Simulation summary

According to MS2, RbBrCl2 (R-3m, rhombohedral) has a hole effective mass (harmonic mean over directions) of 2.511 m_e.
According to DFT (r2SCAN), Al3CuPt2 (Cmmm, orthorhombic) has a calculated band gap E_g of 0.00 eV.